Computed values

Within r2SCAN+rVV10 shifted to the HSE06 gap, AgCdBr4 in P2/m is found to have a refractive index at long wavelengths of 2.71, an electronic permittivity of 7.37, a refractive index at 589 nm of 1.83, a birefringence at long wavelengths of 1.027, a birefringence at 589 nm of 0.538 and an onset of direct absorption at 1 per μm of 1.08 eV.
Within r2SCAN+U shifted to the HSE06 gap, NiSb2O4 in P42/mbc is found to have a refractive index at 589 nm (across c) of 2.21 and a refractive index at 589 nm (along c) of 2.25.
Sc2Ni in Fd-3m was studied in DFT-r2SCAN, where its interband ε2 (0.5 eV) equals 58, its interband ε2 (0.75 eV) equals 47, its interband ε2 (1 eV) equals 37, its interband ε2 (1.25 eV) equals 24, its interband ε2 (1.5 eV) equals 22 and its interband ε2 (2 eV) equals 20.
BaCu2(AsO4)2 in P-1 was studied in DFT-r2SCAN, where its electron density of states mass equals 20 m_e, its effective density of conduction states at 300 K equals 2.2e+21 per cm³, its distance to the next conduction band of its spin equals 0.00 eV, its hole mass equals 39 m_e, its hole density of states mass equals 21 m_e and its effective density of valence states at 300 K equals 2.4e+21 per cm³.